DFT results

Crystal	Space group	System	Functional	Remark	Result
hexagonal Au₂GaMg₃Y₃	P6̄2m, no. 189	-	MACE-MPA-0 (machine-learned potential)	-	min. optical phonon freq. at Γ (imag. as negative) 61.38 cm⁻¹
tetragonal Ag₃Ba₂GaSn₄	P4̄m2, no. 115	In atom occupying an Ag lattice site (4-fold site), 1 out of 12	DFT-PBEsol	-	density of states within about 0.4 eV of the Fermi energy 0.367 states/eV per atom
trigonal Ag₅Cu₄	P31m, no. 157	-	DFT-r2SCAN	-	density of states within about 0.4 eV of the Fermi energy 0.247 states/eV per atom
Hf3PdNiSi3	Amm2	neutral Hf vacancy (next to 6 Hf, 4 Ni and 5 Si), 48-atom cell, from the pure elements	DFT-HSE06	doubtful: it includes the strain energy of another functional's geometry	E_f 4.0 eV
tetragonal AlFe₆Si	P4/mmm, no. 123	Ga atom occupying a Si lattice site, 1 out of 4	DFT-r2SCAN	-	ΔE_sub 0.3 eV
Te4BiAs3Cl4	Cm	-	DD-r2SCANH	-	calculated E_gap 1.7 eV
orthorhombic Al₂BaMgSi	Imm2, no. 44	-	DFT-PBEsol	-	Debye temperature (elastic) 379.9 K
tetragonal GaPd₉Sn₂	P4/mmm, no. 123	-	PET-MAD-S 1.6 (machine-learned potential)	-	VRH shear modulus G 53.63 GPa; isotropic Young's modulus in the Voigt–Reuss–Hill (VRH) scheme 143.0 GPa; elastic tensor component C11 192.9 GPa; elastic tensor component C12 117.2 GPa; elastic tensor component C13 117.9 GPa; elastic tensor component C33 194.2 GPa
rhombohedral BaGaPdSr	R3m, no. 160	-	DFT-HSE06	doubtful: it includes the strain energy of another functional's geometry	formation energy -0.6 eV atom⁻¹
monoclinic S₃Sb₄SeTe₂	Cm, no. 8	-	rVV10	-	cell length a 7.171 angstrom; unit-cell parameter b 4.137 angstrom; unit-cell edge length c 19.28 angstrom
orthorhombic germanium(II) oxide (GeO)	Imm2, no. 44	isolated sheet, layer count 1	SevenNet-l3i5 (machine-learned potential)	doubtful: it includes the strain energy of another functional's geometry	formation energy -1.1 eV atom⁻¹
Ga2GeTe	I-42d	-	DFT-PBEsol	-	formation energy -0.2 eV atom⁻¹
SrGaSb	Pnma	(100) surface, 12.1 Å film	DFT-r2SCAN	-	work function φ 3.9 eV
tetragonal Ag₂Bi₂Sr(1 0 0) surface	P4/nmm, no. 129	slab thickness = 7.1 Å	DFT-HSE06	-	density of states within about 0.2 eV of the Fermi energy 0.355 states/eV per atom
cubic Cd₄S₃Se	P4̄3m, no. 215	-	PET-MAD-S 1.6+D3(BJ) (machine-learned potential)	-	excess enthalpy over a mechanical mixture of F4̄3m CdS and F4̄3m CdSe 3.132 meV atom⁻¹
FeCo7	P-6m2	(11-20) surface, 6.1 Å film	HISS	-	net magnetic moment μ 2.1 Bohr magnetons per atom
BaNbRhO6	P312	(11-20) surface, 5.3 Å film	DFT-PBEsol	-	VBM depth below vacuum 5.8 eV
tetragonal CN₄Nb₄Ta(1 1 0) surface	I4mm, no. 107	slab thickness = 4.4 Å	DFT-HSE06	doubtful: the k-mesh, or the interpolation on it, may be too coarse	work function φ 2.8 eV
monoclinic InN₃Sc₂	C2/c, no. 15	neutral Sc-site vacancy (site 1 of 2), 36 atoms per supercell	r2SCAN+D3(BJ)	doubtful: the moment doesn't fit the electron count, so bands are partly filled on this k-mesh	calculated largest gap near E_F 1.796 eV; calculated HOMO-LUMO gap 0.000 eV
orthorhombic B₂NP	Pmc2₁, no. 26	S atom occupying a P lattice site, 1 out of 16	r2SCAN+SOC	doubtful: the cell isn't fully relaxed	ΔE_sub 1.6 eV
orthorhombic Ba₅S₃SeTe	Imm2, no. 44	-	MACE-MPA-0 (machine-learned potential)	-	polycrystalline shear wave velocity 2.267 km/s; Debye temperature (elastic) 226.2 K
hexagonal LaSiZn(112̄0) surface	P6₃/mmc, no. 194	slab thickness = 4.2 Å	DFT-HSE06	doubtful: it includes the strain energy of another functional's geometry	specific surface energy 1.2 J m-2
trigonal BaCoO₈V₂(101̄0) surface	P3̄, no. 147	slab thickness = 13.4 Å	DFT-r2SCAN	doubtful: the cells may be in different spin or electronic states, so their differences needn't come from the stated change	specific surface energy 0.3 J m-2
Sr2TaNbN2O4	I4	-	DFT-PBEsol	-	atomic volume 13 Å³/atom